gaseous ZrH by PBE0-D3(BJ) (remark: spin-orbit coupling is treated only roughly; a ground state's spin is unsure) -> r(Zr-H) between the central atom and the ligand 1.859 Å, q(Zr) of the central atom, IAO 0.32 e, central-atom Zr charge from Bader charge analysis 0.57 e